[DFT (PBEsol)] diffusion of the pair of substitutional S and a vacancy on Si sites along the (011) twin boundary in C54 TiSi2, in the a<b<c setting (remark: not checked against measurements): point-defect segregation energy from bulk TiSi2 (negative if exothermic) = -0.59 eV